{"compound": "amorphous indium gallium zinc oxide with an atomic ratio of In:Ga:Zn = 3:2:1", "system": "O atom (neighbours Ga at 1.80 Å (which has 4 O), Ga at 1.89 Å (3 O), Zn at 1.94 Å (4 O); 3.0 Å from the defect) at an O vacancy (charge 0; the missing O was bonded to 1 In, 1 Ga and 1 Zn; nearest metals Zn at 1.5 Å, Ga at 1.7 Å, In at 2.5 Å, In at 3.1 Å and Ga at 3.4 Å)", "method": "HSE06 on r2SCAN geometries", "remark": "such values missed their lab check; a learned potential made the glass", "electric quadrupole coupling constant C_Q of the O-17 nucleus [MHz]": 5.34, "quadrupolar asymmetry": 0.34}
{"compound": "amorphous Ga-Zn oxide (Ga:Zn = 2:1)", "system": "O atom (bonded to 1 Ga and 2 Zn at 1.81 to 2.02 Å), defect-free, quenched sample 4", "method": "LAK on r2SCAN geometries", "remark": "such values missed their lab check; a learned potential made the glass", "electric quadrupole coupling constant C_Q of the O-17 nucleus [MHz]": 4.92}
{"compound": "amorphous In-Zn mixed oxide with a molar In-to-Zn ratio of 1:2", "system": "O atom (bonded to 3 In; 3.59 Å from the defect) at an O vacancy (charge 0; the missing O was bonded to 2 In and 2 Zn; nearest metals In at 1.5 Å, Zn at 1.9 Å, Zn at 2.4 Å, In at 2.5 Å and Zn at 2.9 Å)", "method": "HSE06 on r2SCAN geometries", "remark": "such values missed their lab check; a learned potential made the glass; includes a lasting rearrangement of the glass", "electric quadrupole coupling constant C_Q of the O-17 nucleus [MHz]": 4.90}
{"compound": "amorphous In-Zn mixed oxide with a molar In-to-Zn ratio of 1:5", "system": "O atom (bonded to 1 In and 3 Zn; 3.32 Å from the defect) at an O vacancy holding two H (charge 0; as two H on metals; the missing O was bonded to 2 In and 2 Zn; nearest metals Zn at 2.1 Å, Zn at 2.1 Å, In at 2.2 Å, In at 2.8 Å and Zn at 3.2 Å)", "method": "r2SCAN meta-GGA", "remark": "such values missed their lab check; a learned potential made the glass", "electric quadrupole coupling constant C_Q of the O-17 nucleus [MHz]": 1.53, "quadrupolar asymmetry": 0.49}
{"compound": "amorphous In-Ga oxide (In:Ga = 1:1)", "system": "O atom (bonded to 1 In and 2 Ga at 1.83 to 2.07 Å), defect-free, quenched sample 7", "method": "LAK on r2SCAN geometries", "remark": "such values missed their lab check; a learned potential made the glass", "electric quadrupole coupling constant C_Q of the O-17 nucleus [MHz]": 5.23}
{"compound": "amorphous indium gallium zinc oxide with an atomic ratio of In:Ga:Zn = 2:3:1", "system": "O atom (bonded to 1 In and 2 Ga; 3.50 Å from the defect) at an O vacancy holding one H (charge +1; as H on metal; the missing O was bonded to 2 Ga and 1 Zn; nearest metals Ga at 1.7 Å, Ga at 1.7 Å, Zn at 2.6 Å, Ga at 3.5 Å and Zn at 3.5 Å)", "method": "HSE06 on r2SCAN geometries", "remark": "such values missed their lab check; a learned potential made the glass; includes a lasting rearrangement of the glass", "electric quadrupole coupling constant C_Q of the O-17 nucleus [MHz]": -3.89}
{"compound": "amorphous indium gallium zinc oxide with an atomic ratio of In:Ga:Zn = 5:1:6", "system": "O atom (neighbours Zn at 1.88 Å (which has 3 O), In at 2.06 Å (4 O), In at 2.12 Å (5 O); 2.43 Å from the defect) at an O vacancy (charge +2; the missing O was bonded to 3 In and 1 Ga; nearest metals In at 2.4 Å, In at 2.5 Å, Ga at 2.6 Å, In at 2.8 Å and Zn at 3.4 Å)", "method": "r2SCAN meta-GGA", "remark": "such values missed their lab check; a learned potential made the glass", "electric quadrupole coupling constant C_Q of the O-17 nucleus [MHz]": 4.41, "quadrupolar asymmetry": 0.06}
{"compound": "amorphous indium gallium zinc oxide with an atomic ratio of In:Ga:Zn = 1:4:1", "system": "O atom (bonded to 2 In and 1 Ga; 3.44 Å from the defect) at interstitial H (charge +1; as a hydroxyl; nearest metals Ga at 2.3 Å, In at 2.5 Å, In at 2.5 Å, Ga at 2.6 Å and Ga at 2.8 Å)", "method": "HSE06 on r2SCAN geometries", "remark": "such values missed their lab check; a learned potential made the glass", "electric quadrupole coupling constant C_Q of the O-17 nucleus [MHz]": 5.72}
{"compound": "amorphous indium gallium zinc oxide with an atomic ratio of In:Ga:Zn = 4:1:1", "system": "O atom (bonded to 2 In and 2 Ga; 2.88 Å from the defect) at an O vacancy (charge +2; the missing O was bonded to 2 In and 1 Ga; nearest metals In at 2.5 Å, Ga at 2.6 Å, In at 2.6 Å, In at 3.2 Å and In at 3.5 Å)", "method": "LAK on r2SCAN geometries", "remark": "such values missed their lab check; a learned potential made the glass", "electric quadrupole coupling constant C_Q of the O-17 nucleus [MHz]": -2.28}
{"compound": "amorphous indium gallium zinc oxide with an atomic ratio of In:Ga:Zn = 3:1:1", "system": "O atom (bonded to 4 In; 3.61 Å from the defect) at an O vacancy (charge 0; the missing O was bonded to 2 In and 2 Zn; nearest metals In at 1.6 Å, In at 1.8 Å, Zn at 2.3 Å, Zn at 2.5 Å and Zn at 3.2 Å)", "method": "HSE06 on r2SCAN geometries", "remark": "such values missed their lab check; a learned potential made the glass; includes a lasting rearrangement of the glass", "electric quadrupole coupling constant C_Q of the O-17 nucleus [MHz]": -3.48}
{"compound": "amorphous InGaZnO4 quenched at 3 K/ps", "system": "O atom (bonded to 2 In and 2 Ga; 2.53 Å from the defect) at an O vacancy (charge +2; the missing O was bonded to 2 In and 1 Ga; nearest metals In at 2.0 Å, Ga at 2.1 Å, Ga at 2.5 Å, In at 2.7 Å and Ga at 3.3 Å)", "method": "HSE06 on r2SCAN geometries", "remark": "such values missed their lab check; a learned potential made the glass", "electric quadrupole coupling constant C_Q of the O-17 nucleus [MHz]": -2.46}
{"compound": "amorphous Ga-Zn mixed oxide with a molar Ga-to-Zn ratio of 1:1", "system": "O atom (bonded to 2 Ga and 2 Zn; 3.37 Å from the defect) at an O vacancy (charge +2; the missing O was bonded to 1 Ga and 3 Zn; nearest metals Ga at 2.2 Å, Zn at 2.7 Å, Zn at 2.8 Å, Zn at 2.8 Å and Zn at 3.1 Å)", "method": "HSE06 on r2SCAN geometries", "remark": "such values missed their lab check; a learned potential made the glass; includes a lasting rearrangement of the glass", "electric quadrupole coupling constant C_Q of the O-17 nucleus [MHz]": -1.89}
{"compound": "amorphous In-Ga mixed oxide with a molar In-to-Ga ratio of 3:1", "system": "O atom (bonded to 4 In; 2.98 Å from the defect) at interstitial H (charge +1; as a hydroxyl; nearest metals Ga at 2.5 Å, In at 2.6 Å, In at 2.9 Å, In at 3.0 Å and In at 3.1 Å)", "method": "LAK on r2SCAN geometries", "remark": "such values missed their lab check; a learned potential made the glass", "electric quadrupole coupling constant C_Q of the O-17 nucleus [MHz]": -1.90}
{"compound": "amorphous indium gallium zinc oxide with an atomic ratio of In:Ga:Zn = 2:1:2", "system": "O atom (bonded to 2 Ga and 1 Zn; to 2 Ga and 2 Zn without the defect; 3.34 Å from the defect) at an O vacancy with one H 2.2 Å away (charge -1; as H on metal; the missing O was bonded to 1 In and 3 Zn; the metals nearest to the vacant site are Zn at 1.5 Å, In at 1.9 Å, Zn at 2.4 Å, Zn at 2.5 Å and Zn at 3.7 Å)", "method": "r2SCAN meta-GGA", "remark": "such values missed their lab check; a learned potential made the glass; metals trap two of the electrons, and in HSE06 such forms are almost never as stable as charge +1; the sign means little, as η is near 1", "electric quadrupole coupling constant C_Q of the O-17 nucleus [MHz]": -3.66, "quadrupolar asymmetry": 0.95}
{"compound": "amorphous indium gallium zinc oxide with an atomic ratio of In:Ga:Zn = 10:1:1", "system": "O atom (bonded to 3 In and 1 Ga; 3.11 Å from the defect) at interstitial H (charge -1; as a hydroxyl; nearest metals In at 2.5 Å, In at 2.6 Å, In at 2.7 Å, In at 2.7 Å and In at 3.0 Å)", "method": "HSE06 on r2SCAN geometries", "remark": "such values missed their lab check; a learned potential made the glass; it may ionize in a larger cell; metals trap two of the electrons, and in HSE06 such forms are almost never as stable as charge +1; includes a lasting rearrangement of the glass", "electric quadrupole coupling constant C_Q of the O-17 nucleus [MHz]": -2.44}
{"compound": "amorphous indium gallium zinc oxide with an atomic ratio of In:Ga:Zn = 1:3:6", "system": "O atom (bonded to 4 Zn; 2.61 Å from the defect) at interstitial H (charge -1; as a hydroxyl; nearest metals Zn at 2.2 Å, Zn at 2.4 Å, Ga at 2.4 Å, Zn at 2.7 Å and Zn at 2.8 Å)", "method": "HSE06 on r2SCAN geometries", "remark": "such values missed their lab check; a learned potential made the glass; metals trap two of the electrons, and in HSE06 such forms are almost never as stable as charge +1; includes a lasting rearrangement of the glass", "electric quadrupole coupling constant C_Q of the O-17 nucleus [MHz]": -2.79}